Simulation summary

* amorphous InGaZnO$_4$ cooled from the melt at 3 K/ps, Ga atom (bonded to 4 O; 3.87 Å from the defect) at an O vacancy (charge 0; the missing O was bonded to 2 In and 1 Zn; nearest metals Zn at 1.6 Å, In at 1.9 Å, In at 1.9 Å, Ga at 3.3 Å and Zn at 3.6 Å): LAK on r2SCAN geometries (remark: such values missed their lab check; a learned potential made the glass) C_Q (e²qQ/h) of ⁷¹Ga -10.3 MHz